Simulation summary

formula & system & theory & remark & result \\
\hline
oxygen vacancy near the a-HfO₂/a-Al₂O₃ interface & layer: amorphous Al₂O₃, distance from interface 1: 4.1 Å, bonded atoms: 3 Al & TASK & one site in one model; a nearby site is lower; a lower state of another sort isn't counted; a lower structure may be missing; the same calculation in HSE06 missed its lab check & Et − Ev (+2/0), a-HfO₂ 3.62 eV \\
N on O's site near the interface of amorphous HfO2 on amorphous SiO2 & 1.3 Å into the amorphous HfO2 from interface 1, at a site bonded to 3 Hf & r2SCAN & one site in one model; a metastable level in HSE06; includes a wider rearrangement of the stack; an unsure charge correction; the same calculation in HSE06 missed its lab check & Et − Ev (+3/+2), a-HfO₂ 0.55 eV \\
near-interfacial O_i defect in an a-HfO₂/a-In₃GaZn₂O₈ stack & 5.4 Å from interface 2 in a-In₃GaZn₂O₈, bonded to 2 O for q = +2 and to 2 In + 1 Zn for q = -2 & HSE06 & one site in one model; a metastable level; the glass itself may hold the carrier; includes a wider rearrangement of the stack; the defect moves or rebonds away from this site; not converged with the cell's size; its depth differs with its charge; this method missed its lab check & Et − Ev (-1/-2), a-HfO₂ 1.11 eV; CTL (-1/-2) depth below the a-HfO₂ CBM 4.44 eV \\